Computed values

1. aqueous [Cu(HS)(H2O)4]⁺, square pyramidal, doublet; ligand, in any protonation state: sulfide: B3LYP-D4/C-PCM with 12 explicit outer waters mean bond length from Cu to HS 2.333 Å, mean bond length ⟨Cu–Ow⟩ 2.115 angstrom, H-bond count with outer waters (solute as donor) 8, number of hydrogen bonds accepted from outer-sphere water molecules 2